CHCNH on the (111) surface of platinum by rev-vdW-DF2 → d(C_ads–Pt_surf), shortest 2.04 Å, length of the C–H bond in the adsorbed state 1.10 Å, internal C-C bond length of the adsorbate 1.45 Å, length of the C–N bond in the adsorbed state 1.25 Å, length of the N–H bond in the adsorbed state 1.02 Å